Computed values

Q: What does rev-vdW-DF2 give for adsorbed Al(C₂H₅)₂ on the Al/Cu-terminated (001) facet of the η2 phase of CuAl (lattice parameters a > c > b)?
A: The shortest bond from adsorbate Al to surface Al is 2.61 Å, the shortest bond from adsorbate Al to surface Cu is 2.66 Å, the shortest bond from adsorbate C to surface Al is 2.21 Å, the longest Al-C bond length within the adsorbate is 2.19 Å and the C-C bond length within the adsorbate is 1.53 Å.

Q: What does r²SCAN on r²SCAN+rVV10 geometries give for an unsupported (011̄1)-oriented slab of 6 cation layers from the P-3m1 hexagonal polymorph of La₂O₃ (indexed with a = 3.9 Å, b = 3.9 Å, c = 6.1 Å, (2×1) slab, each surface with 8 adsorbed H₂O per 55 Å²) (remark: the same calculation in r2SCAN+rVV10 missed its lab check)?
A: The surface energy (mean of both faces, relative to the crystal and free H2O at 0 K) is -1.4 J/m² and the energy change from the bare film (per H2O taken up, negative if favorable) is -0.927 eV.

Task: estimate the HISS result for a Ga-site vacancy with H added, near the interface of SiO₂ on the polar faces of GaN (3.3 Å inside GaN from interface 1, SiO₂/GaN on the (0001) Ga face) (remark: one site in one model; the defect moves or rebonds away from this site; not checked against measurements).
Answer: binding energy (positive if bound) relative to a free H atom (charge +3 before and after) 3.82 eV and binding energy (positive if bound) relative to a free H atom (charge +2 before and after) 3.50 eV

Task: estimate the PBE0-D4//rev-vdW-DF2 result for solid Sm(diglyme)(hfac)3 (molecular crystal, space group P21/c, 4 formula units per primitive cell, an ordered model of a disordered crystal) (remark: the same calculation in rev-vdW-DF2 missed its lab check on differences between like compounds).
Answer: static sublimation energy (no vibrations) 128.1 kJ/mol, sublimation enthalpy at 298 K (estimated as the static energy minus 2RT) 123.2 kJ/mol and D4 dispersion part of the static sublimation energy 139.2 kJ/mol

Q: What does rev-vdW-DF2 give for Ge in place of one Ni atom 3.3 Å below the Ni/Si-terminated NiSi(010) surface (axes b < a < c)?
A: The height of Ge above the clean surface's top atoms is -3.22 Å, the displacement of Ge from the lattice site is 0.12 Å, the distance from Ge to the nearest Si is 2.46 Å, the distance from Ge to the nearest Ni is 2.59 Å, the Bader charge of Ge is -0.12 e and the largest displacement of a host atom is 0.31 Å.

Task: estimate the r²SCAN result for an In atom (bonded to 6 O; 3.13 Å from the defect) at an O vacancy (charge +2; the missing O was bonded to 4 In; nearest metals In at 2.1 Å, In at 2.4 Å, In at 2.6 Å, In at 3.1 Å and In at 3.1 Å) in amorphous indium zinc oxide with an atomic In:Zn ratio of 5:1 (remark: not checked against measurements; a learned potential made the glass; without the cell's charged background, about 0.2 eV higher per unit of positive charge; with the core hole its sign may differ).
Answer: initial-state In 1s binding-energy shift (relative to its element's mean in the defect-free film) -0.22 eV and initial-state In 1s binding-energy shift (relative to the same atom without the defect) -0.04 eV

Q: What does HSE06 on r²SCAN+rVV10 geometries give for polar orthorhombic (Pca21) HfO2 with La on 6.25% of the cation sites and Nb on 6.25% of the cation sites (clamped to the polar phase's (001) plane at +2% biaxial strain, in its own lowest orientation, one quasi-random Hf28La2Nb2O64 cell) (remark: not checked against measurements)?
A: The computed band gap (counting any defect levels) is 4.6 eV.

Task: estimate the HISS result for indium interstitial close to the amorphous Al₂O₃/amorphous InGa₃Zn₂O₈ interface (host a-Al₂O₃, depth from interface 2: 4.9 Å, bonded neighbors: 5 O at q = +3, 2 O at q = +1) (remark: one site in one model; includes a wider rearrangement of the stack; the defect moves or rebonds away from this site; the same calculation in HSE06 missed its lab check).
Answer: transition level above valence band of amorphous InGa3Zn2O8 (+3/+1) 3.76 eV

Task: estimate the r²SCAN on HSE06 geometries result for interstitial H next to interstitial H in θ-Al2O3 (C2/m) (charge -1, spin 1/2, about C1 symmetry, nucleus: Al with 4 O at 1.76 to 1.83 Å and 1 H at 2.00 Å, 2.0 Å from the atom with the most spin) (remark: this charge is never the stable one).
Answer: quadrupole coupling eQVzz/h of ²⁷Al 5.68 MHz and net spin on the atom (in its Voronoi cell) 0.030 electrons

Task: estimate the r²SCAN result for polar orthorhombic (Pca21) Hf0.5Zr0.5O2 with Y on 12.5% of the cation sites and F on 6.25% of the anion sites (stress-free, one quasi-random Hf14Zr14Y4O60F4 cell, single domain, axis 1 the long one and 3 along the polarization as counted from fluorite) (remark: not checked against measurements).
Answer: piezoelectric constant d33 -1.7 pm/V, piezoelectric constant d31 -3.5 pm/V, piezoelectric constant d32 -1.9 pm/V, piezoelectric constant d15 -3.3 pm/V, piezoelectric constant d24 7.4 pm/V and piezoelectric constant d33,f of a clamped film (along c) -3.28 pm/V

Q: What does RPBE//r²SCAN+rVV10 give for the reaction Pd(hfac)* + Cl* → Pd vacancy + PdCl(hfac)(g) at a top Pd atom (originally bonded to 4 Cl) on (110) face of alpha-PdCl₂ (1.55 nm² surface cell) (remark: not checked against measurements)?
A: The desorption energy of the etch product is 1.10 eV.

Task: estimate the DD-PBE0 on HSE06 geometries result for the Si_Hf–Zr_Hf complex in baddeleyite-type HfO₂ (charge -1, spin 1/2, about C1 symmetry, nucleus: Zr with 7 O at 2.09 to 2.22 Å, part of the defect, 3.33 Å from the atom with the most spin) (remark: the isotropic part is numerically unsure by about 3 MHz; the isotropic part lacks core polarization).
Answer: isotropic ⁹¹Zr hyperfine coupling a 2.88 MHz

Q: What does harmonic transition-state theory on optB88-vdW//rev-vdW-DF2 give for the reaction AlH3(N(CH3)3)* → AlH3* + N(CH3)3* on Al/Sc-terminated Al3Sc(111) precovered with 2.5 (MeCp) per nm² (surface cell area 2.03 nm²) (remark: the same calculation in rev-vdW-DF2 missed its lab check on clean surfaces' barriers; the surface itself rearranges; the layer rearranges into a higher form than its reference, and a lower one may exist; it may split as it lands; may include a further rebuilding of the surface; may be too fast, as any rise to the separated fragments isn't counted)?
A: The log10 of the forward rate constant in s⁻¹ (200 °C) is 7.0, the log10 of the forward rate constant in s⁻¹ (300 °C) is 7.9 and the log10 of the forward rate constant in s⁻¹ (400 °C) is 8.6.

Task: estimate the LAK on r²SCAN geometries result for an H atom (neighbours Zn at 1.62 Å (which has 3 O), Zn at 1.67 Å (3 O); nearest O at 2.63 and 2.64 Å) at an O vacancy holding one H (charge -1; as H on metal; the missing O was bonded to 1 Ga and 3 Zn; nearest metals Zn at 1.7 Å, Ga at 1.8 Å, Zn at 2.1 Å, Zn at 2.1 Å and Ga at 3.4 Å) in amorphous In-Ga-Zn-O (In:Ga:Zn = 1:3:6) (remark: such values missed their lab check, which had only other elements; a learned potential made the glass; it may ionize in a larger cell; metals trap two of the electrons, and in HSE06 such forms are almost never as stable as charge +1).
Answer: quadrupole coupling C_Q of ²H 0.066 MHz and field-gradient asymmetry η 0.59

Task: estimate the transition-state theory on HSE06-D3(BJ)//r²SCAN+rVV10 result for the reaction O-SiH2Me* + O3 → O-SiHMe(OOOH)* (oxidant's insertion; following O-H* + SiH3Me → O-SiH2Me* + H2; the grafted Si is bonded to one O of the surface) on α-cristobalite SiO2(101) with 4.9 single silanols per nm² (1.63 nm² cell) (remark: not checked against measurements; one determinant describes ozone poorly).
Answer: log10 of the rate of crossing the barrier in s⁻¹ (from the gas at 1 Torr, per free site, 100 °C) 0.5, log10 of the rate of crossing the barrier in s⁻¹ (from the gas at 1 Torr, per free site, 200 °C) 0.7, log10 of the rate of crossing the barrier in s⁻¹ (from the gas at 1 Torr, per free site, 300 °C) 0.8, log10 of the rate of crossing the barrier in s⁻¹ (from the gas at 1 Torr, per free site, 400 °C) 0.9, log10 of the rate constant of crossing the barrier in s⁻¹ (from the adsorbed state, 100 °C) 7.7 and log10 of the rate constant of crossing the barrier in s⁻¹ (from the adsorbed state, 200 °C) 8.4

Task: estimate the BEEF-vdW on rev-vdW-DF2 geometries result for an ordered monolayer of the amine C4H11N (R-NH2 → RNH2*, R = butyl) on clean Pt(111) single-crystal surface (coverage 5 molecules nm⁻², 1 per surface cell) (remark: this kind of calculation missed its lab check; such changes were mostly too negative).
Answer: change in work function on coating -3.57 eV